DFT results

When the band of the Mo-Cl stretch of Cl bonded to Mo (one mode per cell) at the reacting site before the step O-MoCl3(OH)* + H2O → O-MoCl2(OH)2* + HCl (earlier: MoCl5 binds at O-H and loses Cl as HCl, then H2O replaces the grafted group's Cl with OH, releasing HCl) on (101)-oriented alpha-cristobalite SiO₂ with 4.9 Q3 Si-OH surface sites per nm² (simulation cell of 1.6 nm²) is calculated with PBEsol, the ⟨d⟩ of the stretching bonds is 2.255 Å. We ran r2SCAN+rVV10 on the band of the symmetric Hf-Cl stretch of Cl bonded to Hf (one mode per cell) at the reacting site after the step O-H* + HfCl4 → O-HfCl3* + HCl on β-phase Si₃N₄ (0001) surface with areal densities of 6.0 OH/nm² and 6.0 NH/nm² (simulation cell of 1.5 nm²) (remark: the product may have lower forms) and found that its ⟨d⟩ of the stretching bonds is 2.325 Å and its longitudinal Cartesian force constant between the bonded atoms is 15.0 eV/Å². We ran r2SCAN+rVV10 on the band of the symmetric C-H stretch of CH3 bonded to Si (2 modes per cell) at the reacting site after the step SiMe3* → SiMe2* + Me* (earlier: SiMe3(NMe2) dissociates at its bond to NMe2) on pristine Al(111) (simulation cell of 1.1 nm²) (remark: the product may have lower forms) and found that its ⟨d⟩ of the stretching bonds is 1.096 Å and its longitudinal Cartesian force constant between the bonded atoms is 29.7 eV/Å². When the band of the Hf-O stretch of OH bonded to Hf (one mode per cell) at the reacting site before the step O-H* + Si2Cl6 → O-Si(SiCl3)Cl2* + HCl (SiCl3 = trichlorosilyl) on hydroxylated monoclinic HfO₂(1̄11) slab carrying 2.3 bridging and 2.3 terminal OH groups per square nanometer (simulation cell of 1.3 nm²) is calculated with rev-vdW-DF2, the ⟨d⟩ of the stretching bonds is 2.050 Å. When the band of the C-C stretch of CH bonded to two C and Pt (mixed with the scissor of CH2 bonded to C and Ir; the lower in wavenumber of 2 such; one mode per cell) at the reacting site after the step Pt(MeCp)Me3 → C9H15Pt* + H* (Pt(MeCp)Me3 dissociates at a C-H bond of the ring's methyl) on Ir(111), with a quarter layer of O in fcc hollows (2×2) (1.0 nm² cell) is calculated with r2SCAN+rVV10 (remark: the product may have lower forms), the ⟨d⟩ of the stretching bonds is 1.408 Å, the longitudinal Cartesian force constant between the bonded atoms is 31.0 eV/Å² and the contribution of the assigned motion to the band is 56 %. We ran PBEsol on the band of the C-C stretch of CH3 bonded to C (one mode per cell) at the reacting site before the step Et* + H* → C2H6 (earlier: C2H6 dissociates at a bond to H) on pristine Rh(111) (simulation cell of 1.0 nm²) and found that its ⟨d⟩ of the stretching bonds is 1.511 Å. When the band of the Hf-Cl stretch of Cl bonded to Hf (3 modes per cell) at the reacting site before the step O-H* + O-HfCl3* → (O)2HfCl2* + HCl (earlier: HfCl4 binds at O-H and loses Cl as HCl) on (2×1)-reconstructed Si(100) surface with each dimer capped by one OH and one H and all OH on the same side of the row (simulation cell of 1.2 nm²) is calculated with r2SCAN+rVV10, the ⟨d⟩ of the stretching bonds is 2.347 Å and the longitudinal Cartesian force constant between the bonded atoms is 12.9 eV/Å². We ran rev-vdW-DF2 on the band of the C-H stretch of CH3 bonded to N (the higher in wavenumber of 2 such; one mode per cell) at the reacting site after the step SiMe3(NMe2) → SiMe3* + NMe2* on half a monolayer of O in threefold-hollow sites on Mo(110), 2×1 (simulation cell of 1.1 nm²) (remark: the product may have lower forms) and found that its ⟨d⟩ of the stretching bonds is 1.107 Å. When the band of the Ge-H stretch of GeH bonded to three Ge (5 modes per cell) at the reacting site before the step Ge-H* + Hf(NMe2)4 → Ge-Hf(NMe2)3* + HNMe2 on H-terminated Ge(111) (one H per surface Ge atom) (simulation cell of 1.2 nm²) is calculated with PBEsol, the ⟨d⟩ of the stretching bonds is 1.553 Å. We ran r2SCAN+rVV10 on the band of the antisymmetric C-H stretch of CH3 bonded to Ru and Si (2 modes per cell) at the reacting site after the step SiHMe3 → SiMe3* + H* on pristine Ru(0001) (simulation cell of 1.0 nm²) (remark: the product may have lower forms) and found that its ⟨d⟩ of the stretching bonds is 1.094 Å and its longitudinal Cartesian force constant between the bonded atoms is 30.3 eV/Å². When the band of the Ga-N stretch of NH2 bonded to Ga (4 modes per cell) at the reacting site before the step N-H* + HfCl4 → N-HfCl3* + HCl on (NH₂ + H)/GaN(101̄0) at full coverage (one NH₂ atop each surface Ga, one H atop each surface N) (simulation cell of 1.0 nm²) is calculated with PBEsol, the ⟨d⟩ of the stretching bonds is 1.894 Å. When the band of the Mo-O stretch of O bonded to Ga and Mo (mixed with the Ga-O stretch of O bonded to Ga and Mo; bend of OH bonded to two Zn; one mode per cell) at the reacting site before the step O-H* + O-MoO2Cl* → (O)2MoO2* + HCl (earlier: MoO2Cl2 binds at O-H and loses Cl as HCl) on amorphous InGaZnO4 with 6.9 OH per nm² (1.2 nm² cell) is calculated with r2SCAN+rVV10 (remark: one small patch, and a learned potential made the glass), the ⟨d⟩ of the stretching bonds is 1.829 Å, the longitudinal Cartesian force constant between the bonded atoms is 25.3 eV/Å² and the contribution of the assigned motion to the band is 45 %.